Simulation summary

La3HgO2 in Immm was studied in Ziman's formula (on r²SCAN's electron-phonon coupling, with PBEsol's spin-orbit correction), where its temperature coefficient of the phonon-limited resistivity at 300 K (r2SCAN, with any spin-orbit correction) equals 0.355 % per K. TaNb5C4 in C2/m was studied in Ziman's formula (on r²SCAN's electron-phonon coupling, with PBEsol's spin-orbit correction), where its temperature coefficient of the phonon-limited resistivity at 300 K (r2SCAN, with any spin-orbit correction) equals 0.424 % per K.